Computed values

Crystal & Space group & Theory & Remark & Result \\
\hline
cubic Cl$_{6}$Cs$_{2}$Si & Fm$\bar{3}$m & DFT-PBEsol & - & ε(0) 5.5 \\
MgTlSbCl6 & P312 & hybrid DFT (HSE06) & - & average volume per atom 31.5 Å³ per atom \\
orthorhombic B$_{2}$SrTe$_{4}$ & Cccm & hybrid DFT (HSE06) & - & theoretical E$_{g}$ 0.99 eV \\
rhombohedral Li$_{4}$Sb$_{2}$Sr & R$\bar{3}$m & hybrid DFT (HSE06) & without LO-TO splitting & highest optical phonon frequency at Γ 388 cm⁻¹ \\
rhombohedral ordered MgSn$_{0.5}$Ge$_{0.5}$O$_{3}$ & R3 & DFT (r2SCAN) & - & formation energy -2.36 eV/atom \\
NiAl5 & P-3m1 & DFT (LDA) & - & N(E) within ~0.2 eV of E$_{F}$ 0.385 states/eV per atom \\
tetragonal GeHfLa & P4/nmm & DFT-PBEsol & - & theoretical E$_{g}$ 0.00 eV \\
trigonal C$_{6}$Si$_{5}$Ti & P3m1 & GFN1-xTB (tight binding) & - & bulk modulus B 194 GPa \\
tetragonal NbTa$_{2}$W$_{2}$ & I4mm & HSE12s & - & average volume per atom 17.0 Å³ per atom \\
monoclinic CuSn & P2$_{1}$/m & SevenNet-l3i5 (machine-learned potential) & without LO-TO splitting & highest optical phonon frequency at Γ 175 cm⁻¹ \\
ZrAg5 & P4/mmm & DFT-PBEsol & - & N(E) within ~0.2 eV of E$_{F}$ 0.457 states/eV per atom; arithmetic mean of the Voigt and Reuss shear moduli 34.47 GPa; Hill-averaged Young's modulus 94.12 GPa; elastic constant C$_{11}$ 159.0 GPa; elastic constant C$_{12}$ 82.00 GPa; elastic constant C$_{13}$ 104.3 GPa \\
InGaAl2Sb3As & Cm & DFT-PBEsol & - & hole effective mass (harmonic mean over directions) 0.100 m0; arithmetic mean of the Voigt and Reuss shear moduli 29.02 GPa; Hill-averaged Young's modulus 73.83 GPa; polycrystalline Poisson's ratio ν (Hill average) 0.272; calculated Vickers hardness (empirical relation) 4.382 GPa \\